Formula, Space group, System, Theory, Lowest optical phonon frequency at Γ (imaginary shown as negative) [cm^-1]
BaIrNiCu, R3m, -, PET-OMat-S (machine-learned potential), 50.04
Lu2AlSn3O6, C2/m, cell parameters taken from Lu2ScSn3O6, GGA-PBEsol, 46.45